DFT results

crystal; symmetry; system; functional; total energy per atom referenced to zero strain [meV atom⁻¹]; average in-plane normal stress (+ tensile, − compressive) [GPa]
Li2NbBiO6; R-3; +0.75% biaxial strain in the (0001) plane; SevenNet-0 (machine-learned potential); 0.716; 1.296